Simulation summary

Q: What does r2SCAN+rVV10 give for zinc blende ZnO with Na on 4.17% of the cation sites and B on 4.17% of the cation sites (stress-free, one quasi-random Zn44Na2B2O48 cell)?
A: The effective coordination number of Zn is 3.9, the mean bond length of Zn is 1.963 Å, the effective coordination number of B is 4.0, the mean bond length of B is 1.516 Å, the effective coordination number of Na is 4.0 and the mean bond length of Na is 2.165 Å.

Q: What does B3LYP-D4/C-PCM give for the second transition state in the aqueous oxidation of the Si-H bond of SiH2(OH)-H by HO2⁻ (3 further explicit waters, etchant at 1 mol/L, multistep oxidation; at this point: H-O forms, Si-H breaks, O-O breaks and H transfer)?
A: The Si-H distance (bond to the leaving group) is 1.625 Å and the magnitude of the imaginary frequency is 669 cm-1.

Q: What does DD-r2SCAN give for an Os-on-In substitution in indium phosphide (total magnetization (μB): 0 for q = +1, 1 for q = 0) (remark: such barriers missed their lab check, and real ones can be far lower)?
A: The Marcus capture barrier (electron capture at charge +1) is 0.11 eV, the classical capture barrier from the configuration-coordinate curves (hole capture at charge 0) is 1.29 eV and the Marcus capture barrier (hole capture at charge 0) is 1.09 eV.

Task: estimate the r2SCAN+rVV10 result for one Zr atom on a free-standing octahedral (1T) TiS2 monolayer missing one S atom from its upper face (adatom site after deposition from below) (remark: the spin state depends on the k-mesh; the atom pulls one of the sheet's from its place).
Answer: Hirshfeld moment of Zr 0.67 μB and net spin moment 0.61 μB

Q: What does RPBE-D3//r2SCAN+rVV10 give for Zr(NMe2)4 adsorbed on hydroxylated monoclinic HfO2(001), with 7.6 bridging OH per nm² (adsorbed without dissociation, 0.95/nm²) (remark: not checked against measurements; at best metastable, as a reacted form is lower in r2SCAN+rVV10)?
A: The adsorption energy (negative if bound) is -1.70 eV.

Q: What does r2SCAN+rVV10 give for antipolar orthorhombic (Pbca) ZrO2 (clamped to the polar phase's (011) plane at -2% biaxial strain, in its own lowest orientation)?
A: The mean Bader charge of Zr is 2.69 e and the mean Bader charge of O is -1.34 e.

Task: estimate the r2SCAN result for an In atom (bonded to 5 O; to 6 O without the defect; 3.43 Å from the defect) at an O vacancy holding one H (charge -1; as H on metal; the missing O was bonded to 1 In, 1 Ga and 2 Zn; nearest metals Ga at 1.7 Å, Zn at 1.9 Å, In at 2.1 Å, Zn at 2.2 Å and Zn at 3.4 Å) in amorphous InGaZnO4 (cooled at 270 K/ps) (remark: not checked against measurements; a learned potential made the glass; metals trap two of the electrons, and in HSE06 such forms are almost never as stable as charge +1; without the cell's charged background, about 0.2 eV higher per unit of positive charge; with the core hole its sign may differ).
Answer: initial-state In 1s binding-energy shift (relative to its element's mean in the defect-free film) -0.06 eV and initial-state In 1s binding-energy shift (relative to the same atom without the defect) -0.01 eV

Task: estimate the r2SCAN-D4//ωB97X-D3(BJ) result for the gas-phase proton-transfer reaction Ta(NH2)Br4 + NH3 → Ta(NH2)2Br3 + HBr (remark: the same calculation in ωB97M-V missed its lab check on activation energies).
Answer: transition-state enthalpy at 298 K (relative to the separated reactants, singlet path, step 2 of 2) 14.0 kJ/mol